DFT results

Compound	Space group	Theory	Shear modulus (Hill average) [GPa]	Young's modulus (Hill average) [GPa]	Elastic constant C11 [GPa]	Elastic constant C12 [GPa]	Elastic constant C13 [GPa]	Elastic constant C33 [GPa]
Hf2MnB2	P4/mbm	SevenNet-l3i5 (machine-learned potential)	100.5	259.6	309.9	189.9	144.6	289.8
Rb6AsBi	P-6m2	MACE-MPA-0 (machine-learned potential)	3.26	8.81	14.91	11.33	4.32	20.04